First-principles data

Al₂InSr₆ (Immm, no. 71); r²SCAN; NN Al–Al separation 2.58 Å; NN Sr–Al separation 3.37 Å; NN Sr–In separation 3.61 Å
PuZnKTe₃ (Cmcm, no. 63); r²SCAN+rVV10; NN Zn–Te separation 2.63 Å; NN Pu–Te separation 3.13 Å; NN K–Te separation 3.53 Å
CsCl-type MgPr; r²SCAN; NN Pr–Mg separation 3.40 Å
Cs2PuI6 (Fm-3m); r²SCAN+rVV10; NN Pu–I separation 2.98 Å; NN Cs–I separation 4.16 Å
NiHgLi₂F₆ (P2₁/c, no. 14); r²SCAN+U; NN Li–F separation 1.86 Å; NN Ni–F separation 1.98 Å; NN Hg–F separation 2.16 Å
InPd₂Sr₆ (Immm, no. 71); r²SCAN; NN Pd–Pd separation 2.86 Å; NN Sr–Pd separation 3.09 Å; NN Pd–In separation 3.32 Å; NN Sr–In separation 3.47 Å
ZrCoIn (P-62m); r²SCAN; NN Co–In separation 2.60 Å; NN Zr–Co separation 2.82 Å
ordered Cs₁.₅Li₀.₅CuBr₄ (C2/m, no. 12); r²SCAN+U+rVV10; NN Cu–Br separation 2.31 Å; NN Li–Br separation 2.70 Å; NN Cs–Br separation 3.49 Å
Sn₉Y₂Ca (P4/mmm, no. 123); r²SCAN; NN Y–Sn separation 3.31 Å; NN Sn–Sn separation 3.32 Å; NN Ca–Sn separation 3.33 Å
YFe6Ge6 (Immm); r²SCAN; NN Fe–Ge separation 2.49 Å; NN Ge–Ge separation 2.50 Å; NN Y–Ge separation 2.84 Å
AuAgK₂Te₂ (P-6m2, no. 187); r²SCAN+rVV10; NN Ag–Te separation 2.73 Å; NN Au–Te separation 2.73 Å; NN K–Te separation 3.61 Å
Hf2CN (P4/mmm); r²SCAN; NN Hf–C separation 2.29 Å; NN Hf–N separation 2.29 Å
CaBa₂F₈ (Cm, no. 8); r²SCAN; NN F–F separation 2.00 Å; NN Ca–F separation 2.24 Å; NN Ba–F separation 2.57 Å
Cu₅LiBr₁₂ (C2/m, no. 12); r²SCAN+rVV10; NN Cu–Br separation 2.35 Å; NN Li–Br separation 2.56 Å
Zn₃Sr₂Ba₂Si₅ (P-6m2, no. 187); r²SCAN; NN Si–Si separation 2.46 Å; NN Zn–Si separation 2.46 Å; NN Sr–Si separation 3.33 Å; NN Ba–Zn separation 3.50 Å
Ga₂ZnRhCa (I-4m2, no. 119); r²SCAN; NN Rh–Ga separation 2.50 Å; NN Zn–Ga separation 2.50 Å; NN Ca–Ga separation 3.18 Å
TiCoZn2 (P21/m); r²SCAN; NN Zn–Zn separation 2.51 Å; NN Ti–Co separation 2.52 Å
Ag3O2(SeO4) (Cmc21); r²SCAN; NN Se–O separation 1.64 Å; NN Ag–O separation 2.03 Å
TlHgCoCl5 (C2/c); r²SCAN+U+rVV10; NN Co–Cl separation 2.27 Å; NN Hg–Cl separation 2.48 Å; NN Tl–Cl separation 3.15 Å
UMg₂K₃S₆ (C2/m, no. 12); r²SCAN; NN U–S separation 2.64 Å; NN Mg–S separation 2.66 Å; NN K–S separation 3.15 Å
Y9Mg4Pt (P63/mmc); r²SCAN; NN Y–Pt separation 2.83 Å; NN Mg–Mg separation 3.05 Å; NN Y–Mg separation 3.32 Å
TiBiSe₂ (C2/c, no. 15); r²SCAN; NN Ti–Se separation 2.55 Å; NN Bi–Se separation 2.97 Å
Dy₂SmLi₃Se₆ (C2/m, no. 12); r²SCAN; NN Li–Se separation 2.81 Å; NN Dy–Se separation 2.86 Å; NN Sm–Se separation 2.90 Å
SnCo₂Zr₆ (Immm, no. 71); r²SCAN; NN Co–Co separation 2.51 Å; NN Zr–Co separation 2.57 Å; NN Co–Sn separation 2.92 Å; NN Zr–Sn separation 2.95 Å
PdRb₂Br₅ (P4/mmm, no. 123); r²SCAN+rVV10; NN Pd–Br separation 2.49 Å; NN Rb–Br separation 3.61 Å
TiCr₂Te₄ (Cm, no. 8); r²SCAN; NN Ti–Te separation 2.72 Å; NN Cr–Te separation 2.76 Å
RbAg2MnBr8 (P-1); r²SCAN+U+rVV10; NN Ag–Br separation 2.54 Å; NN Mn–Br separation 2.60 Å; NN Rb–Br separation 3.55 Å
C₁₃H₉N₃O₂ (P2₁, no. 4); r²SCAN+rVV10; NN C–H separation 1.08 Å; NN O–N separation 1.22 Å; NN C–N separation 1.31 Å; NN N–N separation 1.37 Å; NN C–C separation 1.38 Å
SrTlLiCl₄ (P2₁/m, no. 11); r²SCAN+rVV10; NN Li–Cl separation 2.28 Å; NN Sr–Cl separation 2.90 Å; NN Tl–Cl separation 3.12 Å
PtIr₂RuLa₈ (P2/m, no. 10); r²SCAN; NN La–Ru separation 2.80 Å; NN La–Ir separation 2.84 Å; NN La–Pt separation 2.92 Å
Co₃Mn₂Cr (Cmmm, no. 65); r²SCAN; NN Cr–Co separation 2.41 Å; NN Mn–Co separation 2.44 Å
CrInO₄ (Cmcm, no. 63); r²SCAN+U; NN Cr–O separation 1.65 Å; NN In–O separation 2.16 Å